Calculated properties

W(110) (clean surface), reaction Zr(NMe2)4 → Zr(NMe2)3* + NMe2* (Zr(NMe2)4 = tetrakis(dimethylamido)zirconium) at a full inhibitor layer of aniline (bound by aniline → C6H6N* + ½ H2; 2.7 per nm²), surface cell area 1.48 nm² by r2SCAN+rVV10 (remark: an unconfirmed saddle) => reacting Zr-N distance at the transition state 3.10 Å, reacting Zr-W distance at the transition state 4.72 Å, reacting N-W distance at the transition state 2.25 Å